Computed values

monoclinic Mg$_2$GeSi$_2$O$_8$ (001) surface (C2/m), 7.6 Å thick layer by r²SCAN → computed energy gap 2.97 eV